Calculated properties

Within PBE+D3(BJ), MoTaSe4 in Cm is found to have a mean atomic volume of 20 A^3/atom. HfN in P6_3/mmc was studied in GGA-PBEsol, where its cell parameter a equals 3.124 Å, its c-axis length equals 5.387 Å, its crystallographic density D_x equals 14.04 g/cm3, its average nearest-neighbor distance ⟨d_NN⟩ equals 2.251 Å and its minimum atomic pair distance r_min equals 2.251 Å. In experiments on HfN (cubic, Fm-3m), the density is 13.84 g/cm³ (theoretical).